We ran transition-state theory on optB88-vdW//r²SCAN+rVV10 (no better than guessing on published processes) on the initial uptake of tricarbonyl(trimethylenemethane)ruthenium after the inhibitor acetylacetone (enol) (100 Pa; a layer with a one-molecule gap in each cell wherever it stays) on wurtzite CoO(0001) with 5.7 bridging OH per nm² (a model of cobalt's native oxide) versus amorphous SiO2 with 4.1 OH per nm² (precursor at 10 Pa) (remark: r2SCAN+rVV10 missed its lab check on sticking probabilities; first steps on ideal surfaces, not a film's selectivity; one patch of a glass that a learned potential made; the reference surface relaxed to a lower form; the slab has a lower form; this approach missed its lab check on selectivity; this method nearly closes the oxide's gap; uptake on oxidised Co may be too high) and found that its lg of the uptake rate on surface-oxidised Co relative to that on SiO2, at 150 °C is -2.3.